Calculated properties

| formula | symmetry | method | result |
|---|---|---|---|
| SrMgPt2Al2 | P-3m1 | r2SCAN meta-GGA | Fermi-level DOS projected onto Sr 4d orbitals (per eV per Sr atom) 0.40; Fermi-level DOS projected onto Pt 5d orbitals (per eV per Pt atom) 0.24; Fermi-level DOS projected onto Al 3p orbitals (per eV per Al atom) 0.65 |
| ScMn6In6 | Immm | r2SCAN meta-GGA | largest magnetic moment from the spin density integrated over an atomic sphere 3.85 μB; min E(other magnetic orders) − min E(altermagnetic orders) -37 meV per magnetic atom |